Simulation summary

Within DD-RSH-CAM, Na on Ge's site in zinc-blende GeSi (F-43m) (remark: not converged with the cell's size; unreliable, as a larger cell changes the relaxation energy greatly) is found to have an average phonon energy for hole capture in charge state -2 of 25 meV. Within r2SCAN with HSE06 band edges, a substitutional gold atom in diamond-cubic Ge (remark: an unsure finite-size correction; unreliable, as a larger cell changes the relaxation energy greatly; this method missed its lab check on levels) is found to have an average phonon energy for electron capture in charge state 0 of 22 meV.